DFT results

RPBE gives Mg substituting for Al at the Σ5 (310)[001] symmetric tilt grain boundary in CsCl-type IrAl (one solute atom per 0.85 nm²) (remark: not checked against measurements) a minimum segregation energy over all sites, relative to a substitutional site in bulk IrAl (negative if bound) of -0.01 eV.